Calculated properties

formula  space group  case  method  remark  substitution energy [eV]
HgCdTe₂  P3m1, No. 156  point defect In_{Hg}, 1 in 9  DFT (LDA)  doubtful  0.15
SnSr₂S₄  Ama2, No. 40  point defect Ga_{Sn}, 1 in 4  TPSS  doubtful: it includes the strain energy of another functional's geometry  0.85
AuAgF₄  I4/mcm, No. 140  point defect Zn_{Ag}, 1 in 4  DFT (LDA)  doubtful  -2.01
GaAl₃O₆  Cm, No. 8  point defect N_{O} (site 3 of 6), 1 in 24  DFT-r2SCAN  -  5.71
InTe  -  point defect Cd_{In} in a sheet, 1 in 18  DFT-PBE  doubtful: it includes the strain energy of another functional's geometry  0.81
In3GaAs4  R3m  P substituting for As (site 4 of 4), 1 in 16  DFT (LDA)  doubtful: it includes the strain energy of another functional's geometry  -0.07
Li2Sn5  P4/mbm  Au substituting for Li, 1 in 8  LAK  doubtful: it includes the strain energy of another functional's geometry  1.06
NbZrO₄  P4̄m2, No. 115  point defect Hf_{Zr}, 1 in 4  PET-OMat-S (machine-learned potential)  -  -0.25
bcc Fe  Im3̄m, No. 229  point defect Mo_{Fe}, 1 in 32  LAK  doubtful: it includes the strain energy of another functional's geometry  0.78
MoTaS₂Se₂  P6̄m2, No. 187  point defect Fe_{Ta}, 1 in 4  rev-vdW-DF2  -  1.77
NiCo₂IrSi₄  Pm, No. 6  point defect Cu_{Co} (site 1 of 2), 1 in 8  DFT (LDA)  doubtful: it includes the strain energy of another functional's geometry  1.31
Al₄GaP₄As  Cm, No. 8  point defect S_{P} (site 2 of 4), 1 in 12  RPBE  doubtful: it includes the strain energy of another functional's geometry  0.63